DFT results

Crystal, Symmetry, Theory, Density [g/cm³], Energy above competing phases [meV/atom], Cohesive energy [eV/atom], States at Fermi level [per eV per atom]
Ru3As2, #115, r2SCAN+rVV10, 9.76, 330, 5.19, 0.82